r2SCAN+rVV10 predicts that HfCl4 adsorbed on a full inhibitor layer of (3-aminopropyl)triethoxysilane (bound by APTES + H* → SiC7H18NO2* + C2H6O; 1.4 per nm²), less one molecule per cell, on amorphous SiO2 surface with an OH density of 4.1 nm⁻² (A = 1.45 nm² per cell) (remark: one patch of a glass that a learned potential made; the slab has a lower form) has a shortest distance from the molecule's Cl to the surface's H of 2.13 Å, a shortest distance from the molecule's Hf to the surface's O of 2.31 Å, a shortest distance from the molecule's Hf to an inhibitor's N of 2.36 Å, a height of the precursor's Hf above the undisturbed layer's top heavy atom of -1.7 Å and a net Bader charge of the adsorbed molecule of -0.09 e.